{"compound": "ZnV2O4", "space_group": "I41/amd", "system": "+3% biaxial strain in the (100) plane", "method": "BEEF-vdW", "magnetic moment [μB per atom]": 0.00}
{"compound": "Co9InSn2", "space_group": "P4/mmm", "method": "PET-OMat-S (machine-learned potential)", "average volume per atom [Å^3/atom]": 13.1}
{"compound": "cubic RhPtAgAl", "space_group": "F-43m", "method": "r²SCAN+SOC", "mean density of states in a window of roughly ±0.2 eV centred on E_F [states/eV per atom]": 0.597, "average v_F [10⁵ m/s]": 4.151}
{"compound": "monoclinic Ba₂SnIn", "space_group": "Cm", "system": "ε_[100] = -4.5%, uniaxial", "method": "PET-MAD-S 1.6 (machine-learned potential)", "total energy per atom referenced to zero strain [meV/atom]": 9.697, "σ (uniaxial, tension positive) [GPa]": -1.512}
{"compound": "tetragonal Np", "space_group": "P4/nmm", "method": "revTPSS", "mean density of states in a window of roughly ±0.2 eV centred on E_F [states/eV per atom]": 2.053}
{"compound": "Al2TaC2", "space_group": "C2/c", "method": "r2SCAN meta-GGA", "calculated electronic band gap [eV]": 0.00}
{"compound": "orthorhombic Pb₄BiSbBr₂", "space_group": "Imma", "method": "DFT (PBEsol)", "formation energy per atom [eV atom⁻¹]": -0.29}
{"compound": "rhombohedral SrCaSSe", "space_group": "R3m", "method": "B1WC", "calculated smallest direct gap [eV]": 3.805}